SrBi2Ta2O9 (100)/SrO (100) interface
functional: r2SCAN+rVV10
work of separation: 1.04 J/m²
shortest distance across: 2.16 Å
interface dipole: 3.46 eV

Tl (0001) on HfGeO4 (001)
functional: r2SCAN+rVV10 with HSE06 band edges
electron barrier: 1.38 eV

SrMg2Sb2 (10-11)/ScAlN2 (100) [wurtzite (11-20)] stack
functional: r2SCAN+rVV10 with HSE06 band edges
valence offset (film less substrate): 0.66 eV
conduction offset (film less substrate): -2.26 eV

I4/mmm SrGa4(112) on F-43m SiC(100)
functional: r2SCAN+rVV10
shortest distance across: 1.96 Å
interface dipole: -2.34 eV

Pb (111) on CaO (110)
functional: r2SCAN+rVV10
spacing: 2.69 Å

HfN on an α-Ga2O3 (0001) substrate
functional: r2SCAN with HSE06 band edges
remark: this method failed its lab check
electron barrier: 0.13 eV
hole barrier: 4.49 eV

a-HfO2/crystalline W3Mo interface
functional: r2SCAN meta-GGA
remark: a learned potential made the glass; this method failed its lab check
effective work function: 3.968 eV

Cmcm Gd3NbO7(010) on Pmc21 AlGaN2(100) [wurtzite (11-20)]
functional: r2SCAN+rVV10 with HSE06 band edges
remark: 4f levels left out
valence offset (film less substrate): 0.12 eV
conduction offset (film less substrate): -0.01 eV

P63/mmc Zn(0001) on Fm-3m BaSe(100)
functional: r2SCAN+rVV10 with HSE06 band edges
remark: this method failed a lab check: a barrier's change between two metals on one substrate
electron barrier: 0.83 eV
hole barrier: 1.83 eV

a-HfO2/crystalline NbAlC2 interface, with 2 O/nm² at the interface
functional: r2SCAN meta-GGA
remark: a learned potential made the glass
work function of the parted electrode: 5.074 eV
unrelaxed work of separation: 3.519 J/m²

V3Sb (110)/AlSb (110) interface
functional: r2SCAN+rVV10
remark: this method failed a lab check: work of separation
work of separation: 3.50 J/m²

Sb(0001) on CeO2(111) (fluorite structure)
functional: r2SCAN+rVV10
remark: this method failed a lab check: a work of adhesion's change between two substrates
work of separation: 0.33 J/m²
work of adhesion (at most twice the metal's surface energy): 0.33 J/m²
contact angle: 84 degrees

GaN channel with an a-Si0.7Sn0.3O2 dielectric
functional: dielectric-dependent PBE0
remark: a learned potential made the glass
calculated insulator gap: 6.847 eV

ScPt (111)/rhombohedral Al2O3 (0001) interface
functional: r2SCAN+rVV10
remark: this method failed a lab check: work of separation
work of separation: 3.38 J/m²

Nb (110) on CoSi (110)
functional: r2SCAN+rVV10
spacing: 1.74 Å

Pnma PbBr2(001) on R-3 In6WO12(0001)
functional: r2SCAN+rVV10 with HSE06 band edges
valence offset (film less substrate): 0.91 eV